Calculated properties

gas-phase reaction SiCl3(hfac) → SiCl3 + hfac, hfac: hexafluoroacetylacetonato / PBE0-D3(BJ) / shortest Si-O bond length to the leaving ligand in the reactant: 1.643 angstrom / longest Si-O contact to the leaving ligand before dissociation, in the reactant: 3.121 angstrom / total Wiberg-Mayer bond order to the leaving ligand: 0.68 / relaxed force constant of the bond that breaks: 412 N/m / atoms-in-molecules (AIM) charge on the leaving ligand in the reactant: -0.84 e / D<sub>e</sub> to unrelaxed fragments: 446 kJ/mol
gas-phase reaction SiMe3(O2CH) → SiMe3 + O2CH / PBE0-D3(BJ) / shortest Si-O bond length to the leaving ligand in the reactant: 1.715 angstrom / longest Si-O contact to the leaving ligand before dissociation, in the reactant: 2.983 angstrom / total Wiberg-Mayer bond order to the leaving ligand: 0.68 / relaxed force constant of the bond that breaks: 318 N/m / atoms-in-molecules (AIM) charge on the leaving ligand in the reactant: -0.86 e / D<sub>e</sub> to unrelaxed fragments: 523 kJ/mol